First-principles data

r²SCAN gives YCu4P3 (space group P4/mmm) an ε′(633 nm) of 7.7 and an imaginary part of the dielectric function at 633 nm of 16.
r²SCAN predicts that SnIr2SrSb (space group No. 129) has an ε′(633 nm) of -1.3 and an imaginary part of the dielectric function at 633 nm of 12.
r²SCAN predicts that W2Ca2N5 (space group No. 12) has an ε′(633 nm) of 4.7 and an imaginary part of the dielectric function at 633 nm of 4.8.
r²SCAN gives PdLa2Si (space group No. 38) an ε′(633 nm) of 0.22 and an imaginary part of the dielectric function at 633 nm of 16.
r²SCAN predicts that In3RuLa3Ge2 (space group No. 189) has an ε′(633 nm) of 12 and an imaginary part of the dielectric function at 633 nm of 22.
r²SCAN gives AgMg5Ca6 (space group No. 65) an ε′(633 nm) of -6.2 and an imaginary part of the dielectric function at 633 nm of 7.6.
r²SCAN gives IrFeZrHf (space group No. 216) an ε′(633 nm) of 2.5 and an imaginary part of the dielectric function at 633 nm of 18.
r²SCAN predicts that Ti2GeSi (space group No. 11) has an ε′(633 nm) of 0.99 and an imaginary part of the dielectric function at 633 nm of 19.
r²SCAN gives SnZn4Rh5 (space group No. 123) an ε′(633 nm) of -1.9 and an imaginary part of the dielectric function at 633 nm of 17.
r²SCAN predicts that SnIr4La2Sb3 (space group No. 115) has an ε′(633 nm) of 4.3 and an imaginary part of the dielectric function at 633 nm of 14.
r²SCAN gives Mo5NiIr4 (space group P4/mmm) an ε′(633 nm) of -3.3 and an imaginary part of the dielectric function at 633 nm of 36.
r²SCAN predicts that LaNbIr2Al (space group I-4m2) has an ε′(633 nm) of 2.4 and an imaginary part of the dielectric function at 633 nm of 17.